Simulation summary

r²SCAN gives MoW5Al8 (Cmmm) a cell volume per atom of 15.3 Å³ per atom. r²SCAN gives Hf1 Ir2 Ni2 Zr1 (Pm) a cell volume per atom of 15.7 Å³ per atom. HSE06 predicts that Hg1 Se1 Te4 Zn4 (Cm) has a cell volume per atom of 28.9 Å³ per atom. HSE06 gives MnRuRh2Ga2 (Cm) a cell volume per atom of 13.7 Å³ per atom.